rev-vdW-DF2//r2SCAN+rVV10 predicts that a neutral P atom on As's site in clean AlAs(001)-c(4×4)β surface (A = 1.28 nm² per surface cell) (remark: r2SCAN+rVV10 missed its lab check) has an energy of the substituent in the top layer relative to layer 8 (negative if favourable) of 0.55 eV, a segregation energy from the eighth atomic layer to the second atomic layer (a fourfold site next to two anions) (negative if favourable) of 0.16 eV, a segregation energy from the eighth atomic layer to the second atomic layer (a threefold site next to one anion) (negative if favourable) of 0.28 eV, a ΔE_seg from layer 8 to layer 4 (negative values favour segregation) of -0.09 eV and an E_seg, L8 → L6 (negative if favorable) of 0.01 eV.